Simulation summary

Ti3MoN4 [R-3m], +3% biaxial strain in the (0001) plane by r2SCAN-L -> density of states within about 0.2 eV of the Fermi level 0.528 states/eV per atom
ScHfAu₄Si₂ [Amm2] by r²SCAN -> density of states within about 0.2 eV of the Fermi level 0.266 states/eV per atom
Sb₂STe₂ [Imm2], cell parameters taken from In₂STe₂ by GGA-PBEsol -> density of states within about 0.2 eV of the Fermi level 0.421 states/eV per atom
Hf₅Os₄Co [P4/mmm], (001)-plane biaxial strain: +3% by AM05 (remark: doubtful) -> density of states within about 0.2 eV of the Fermi level 0.349 states/eV per atom
CrZn [P4/nmm] by r²SCAN -> density of states within about 0.2 eV of the Fermi level 0.678 states/eV per atom, mean Fermi velocity 2.910 10⁵ m/s
ScNiC₂ [Amm2] by PBEsol+SOC -> density of states within about 0.2 eV of the Fermi level 0.360 states/eV per atom
L12 titanium trialuminide [Pm3̄m], -2% [110] uniaxial strain by GGA-PBEsol -> density of states within about 0.2 eV of the Fermi level 0.587 states/eV per atom, mean Fermi velocity 5.157 10⁵ m/s, energy relative to the unstrained cell 4.101 meV/atom, uniaxial stress, positive in tension -4.315 GPa
TiW2Mn [P4/nmm], +2.4% biaxial strain in the (001) plane by GGA-PBEsol -> density of states within about 0.2 eV of the Fermi level 0.566 states/eV per atom, energy relative to the unstrained cell 22.48 meV/atom, mean in-plane stress, positive in tension 10.34 GPa
V₅Pb [Cmmm] by r²SCAN -> density of states within about 0.2 eV of the Fermi level 0.864 states/eV per atom, shear modulus (Hill average) 73.12 GPa, Young's modulus (Hill average) 191.9 GPa, Poisson's ratio (Hill average) 0.312, longitudinal speed of sound in a polycrystal 5.573 km/s, transverse speed of sound in a polycrystal 2.914 km/s
Ru₃AgCu₂ [P3m1] by mBEEF -> density of states within about 0.2 eV of the Fermi level 1.001 states/eV per atom
Mn₃B₄ [Immm], (100)-plane biaxial strain: -2.4% by GGA-PBEsol -> density of states within about 0.2 eV of the Fermi level 0.622 states/eV per atom, spin polarisation near the Fermi level 5.33 %, largest spin moment on one atom 1.466 μB, energy relative to the unstrained cell 16.39 meV/atom, mean in-plane stress, positive in tension -13.50 GPa; vs expt.: unstrained Mn3B4 (Immm): ordered moment = 0.44 μB (powder, for Mn, Mn at 4(g) site, neutron diffraction)
kotulskite (PdTe) [P63/mmc] by GGA-PBEsol -> density of states within about 0.2 eV of the Fermi level 0.494 states/eV per atom, mean Fermi velocity 6.050 10⁵ m/s, shear modulus (Hill average) 23.81 GPa, Young's modulus (Hill average) 66.90 GPa, elastic constant C11 152.5 GPa, elastic constant C12 115.2 GPa
Co2AgCu2In [P3m1] by MS-B86bl -> density of states within about 0.2 eV of the Fermi level 0.763 states/eV per atom, spin polarisation near the Fermi level -56.02 %, largest spin moment on one atom 1.581 μB
Ti₄Ru₂CoCu [Amm2] by TM -> density of states within about 0.2 eV of the Fermi level 0.713 states/eV per atom
Mg₄IrPtAl₂ [P6̄m2], (0001)-plane biaxial strain: +1% by DFT-LDA -> density of states within about 0.2 eV of the Fermi level 0.475 states/eV per atom
HfZr₂C₂ [P3m1] by HSE -> density of states within about 0.2 eV of the Fermi level 0.173 states/eV per atom
MoCo₄Pt [F4̄3m] by GGA-PBEsol -> density of states within about 0.2 eV of the Fermi level 1.546 states/eV per atom, spin polarisation near the Fermi level -57.05 %, shear modulus (Hill average) 128.3 GPa, Young's modulus (Hill average) 330.6 GPa, elastic constant C11 427.6 GPa, elastic constant C12 177.3 GPa
LaNiSn₂ [Cmcm] by optB88-vdW -> density of states within about 0.2 eV of the Fermi level 0.492 states/eV per atom
MgHg₂SeTe₂ [Immm] by GGA-PBEsol -> density of states within about 0.2 eV of the Fermi level 0.433 states/eV per atom
TaCo [Pm3̄m] by DFT-LDA (remark: not the ground state) -> density of states within about 0.2 eV of the Fermi level 1.446 states/eV per atom, mean Fermi velocity 3.725 10⁵ m/s, largest spin moment on one atom 0.000 μB
CsCl-type RhIn, (001)-plane biaxial strain: +3% by MS2 -> density of states within about 0.2 eV of the Fermi level 0.545 states/eV per atom, mean Fermi velocity 3.988 10⁵ m/s
B4P2NSb [P3m1] by HSE -> density of states within about 0.2 eV of the Fermi level 0.103 states/eV per atom
ordered TiSi₀.₇₅Ge₀.₂₅ [P2/m], +4.5% [100] uniaxial strain by r²SCAN -> density of states within about 0.2 eV of the Fermi level 0.572 states/eV per atom, uniaxial stress, positive in tension 4.286 GPa
AuAg [Pm3̄m] by PBEsol+SOC -> density of states within about 0.2 eV of the Fermi level 0.275 states/eV per atom, mean Fermi velocity 13.16 10⁵ m/s